r²SCAN ΔSCF on r²SCAN+rVV10 geometries run on bare Ta(110), surface Ta atom (bonded to H and 10 Ta, and to Si of the adsorbate; 0.1 Å above the adsorbate-free surface's top heavy atom; one of 4 alike) beside the adsorbed product of the step Si2H6 → SiH3* + SiH3*, coverage 0.81 per nm² (remark: its lab check passed, but had no case like this; the product may have lower forms) finished: Ta 4f7/2 core-level binding energy (CLBE, Fermi-level reference, aligned to one measured peak) = 21.90 eV, Ta 4f7/2 chemical shift referenced to the substrate's own Ta 4f7/2 line = 0.33 eV, ΔBE_initial(Ta 4f7/2) vs. substrate peak = 0.38 eV, final-state term of ΔEB(Ta 4f7/2) relative to the substrate peak = -0.05 eV